r2SCAN run on calcium hydroxide-II(111̄) surface finished: surface energy γ = 0.49 J/m2 [experimental value: Ca(OH)2 (P-3m1): mean surface energy 1.18 J/m² (296 K, total surface energy, heat of solution)]
PBEsol run on Zr₂ScSb(211) surface in P4₂/mmc finished: surface energy γ = 1.40 J/m2
r2SCAN run on Cr₂Al₃Y₃O₁₂(110) surface in Ia3̄d (remark: may be polar) finished: surface energy γ = 2.03 J/m2
r2SCAN run on Fe7Ge in I4/mmm, (101) surface finished: surface energy γ = 2.13 J/m2
r2SCAN run on Zn₁₅SrSi₈O₃₂(010) surface in P1 finished: surface energy γ = 0.86 J/m2
r2SCAN run on CsCeS2 in R-3m, (0001) surface (remark: may be polar) finished: surface energy γ = 0.82 J/m2
r2SCAN run on Al₂InNi₅(221) surface in Cmmm, nonmagnetic calculation finished: surface energy γ = 1.59 J/m2
r2SCAN run on Zn₆Pt₄La(112̄2) surface in P6̄m2 finished: surface energy γ = 1.26 J/m2
r2SCAN+rVV10 run on AlGd₃O₆(221) surface in Cmc2₁ (remark: may be polar) finished: surface energy γ = 1.44 J/m2
r2SCAN run on Ce₂BaO₄(101) surface in Pnma finished: surface energy γ = 0.93 J/m2
r2SCAN run on Zn₂AgBO₄(103) surface in I4̄2m finished: surface energy γ = 0.95 J/m2
r2SCAN run on In₃ZnAu₁₂(031) surface in Pmm2 finished: surface energy γ = 0.65 J/m2
r2SCAN run on Ni₂Co₃Y(213̄0) surface in P6/mmm finished: surface energy γ = 2.05 J/m2
r2SCAN run on Hg₈Cs₁₆I₇Br₂₄Cl(111̄) surface in Cm finished: surface energy γ = 0.10 J/m2
r2SCAN run on ZnPd₇Ca₂P₃(001) surface in I4̄m2 finished: surface energy γ = 1.18 J/m2
optB86b-vdW run on 1T-titanium diselenide(0001) surface in P3̄m1 finished: surface energy γ = 0.22 J/m2